{"compound": "GaAlN2", "space_group": "P3m1", "system": "-2.4% biaxial strain in the (0001) plane", "method": "PBEsol", "longitudinal speed of sound in a polycrystal [km/s]": 8.765, "transverse speed of sound in a polycrystal [km/s]": 4.799, "elastic Debye temperature [K]": 726.3}